Computed values

dissociation of adsorbed MoF$_6$ into adsorbed MoF$_5$ and F on B-precovered Mo(110) (23.2 B atoms per nm²), slab area 1.12 × 10⁻¹⁴ cm² per cell | rev-vdW-DF2 (remark: this method missed its lab check on clean surfaces' barriers; only an estimate, as no saddle converged; the clean surface's value is doubtful) | energy of the transition state less that on the clean surface, both relative to the gas 1.29 eV